{"formula": "Pb2Ti3O8", "sg": "C2/m", "xc": "r²SCAN+rVV10", "lowest optical vibration at Γ [cm⁻¹]": 76, "highest vibration at Γ, with the longitudinal shift [cm⁻¹]": 713}